According to GGA-PBEsol, a C4GeMo2Ti3(10-12) slab in P63/mmc has a surface energy of 2.4 J/m2.

At the r²SCAN level, a Ga2Mo(111) slab in Fddd shows a surface energy of 1.5 J/m2.

At the r²SCAN+rVV10 level, a GeOSe2Sr(100) slab in P212121 shows a surface energy of 0.7 J/m2.

According to r²SCAN, a Cd4Mg11Te16Tl2(001) slab in Cm has a surface energy of 0.2 J/m2.

According to r²SCAN+rVV10, an AsGe2Te3(013) slab in Immm (remark: perhaps lowered by a distortion) has a surface energy of 0.3 J/m2.

According to r²SCAN+rVV10, an Ag2HgSSe3Sn(11-1) slab in Cm (remark: perhaps lowered by a distortion) has a surface energy of 0.4 J/m2.

According to r²SCAN, the (-121) surface of Y5TaWO12 in P-1 has a surface energy of 1.3 J/m2.

At the r²SCAN level, the (331) surface of Hf6Pd16Si7 in Fm-3m shows a surface energy of 1.9 J/m2.

At the r²SCAN level, the (110) surface of Ba3BiN in Pm-3m (remark: may be polar) shows a surface energy of 0.9 J/m2.

At the r²SCAN+rVV10 level, a La2SSb(10-14) slab in R-3m shows a surface energy of 0.7 J/m2.

At the r²SCAN level, a GdLiN4Si2(012) slab in Pca21 shows a surface energy of 1.8 J/m2.

At the r²SCAN level, an InSiTa(001) slab in P4/nmm shows a surface energy of 0.6 J/m2.